Simulation summary

## SiO2(101) (α-cristobalite, OSiMe3: 2.4 nm⁻², OH: 2.4 nm⁻²), C atom (in C7H6O; bonded to 3 C) of reacted benzaldehyde (turned into C8H9O (with CH3 from the slab, on Si)), adsorbed at a surface density of 0.61 × 10¹⁴ per cm²
r2SCAN ΔSCF on r2SCAN+rVV10 geometries results
remark: not checked against measurements; one of several forms of this termination; other products may be lower
core-level C 1s binding-energy shift (relative to C bonded to 3 C in gaseous benzaldehyde): -1.53 eV
initial-state part of the C 1s shift (relative to C bonded to 3 C in gaseous benzaldehyde): -0.57 eV
final-state (screening) part of the C 1s shift (relative to C bonded to 3 C in gaseous benzaldehyde): -0.96 eV